Task: estimate the DFT-PBEsol result for Sc2ZrMo2C5 (space group #160).
Answer: logarithmically averaged phonon energy ħω_log 15.0 meV, clean-limit London penetration depth 81 nm, coherence length ξ of the defect-free superconductor 10 nm, Fermi-surface variation of the superconducting energy gap Δ 61 % and electron–phonon coupling constant times mean square phonon energy 1526 meV²